VASP (LDA) gives the Zn primary knock-on atom in GaN strained by +1% a threshold electron beam energy for displacement damage of 338 keV, a Frenkel energy of 8.06 eV, an activation energy E_a for return to the lattice site of 0.603 eV and a pair relaxation volume ΔV_rel of 12.4 Å^3.